[r²SCAN] GaB4AsSb4 [Cm, No. 8]: d_min(As–first shell) = 2.104 angstrom, maximum distance from As to its first-shell neighbors = 2.210 angstrom
[r²SCAN] InAuAs2 [C2/m, No. 12]: d_min(As–first shell) = 2.479 angstrom, maximum distance from As to its first-shell neighbors = 2.538 angstrom